Computed values

1. AgLaSbF (P4/nmm): AM05 density of states within about 0.2 eV of the Fermi level 0.036 states/eV per atom
2. Fe7Co2 (P-3m1): DFT-PBEsol lattice constant a 3.963 Å, lattice constant c 7.276 Å, density 8.537 g/cm³, mean distance to the nearest neighbour 2.416 Å